Crystal	System	Theory	Length of the new Ge-H bond in the product [Å]
slab of Ge(111) whose top-layer atoms are each capped with one H	etch step (*Ge)GeH2(OH) + H2O(g) → *GeH + GeH2(OH)2(g) (H2O breaking the last Ge-Ge back bond), A$_{cell}$ = 1.25 nm²	r²SCAN+rVV10	1.54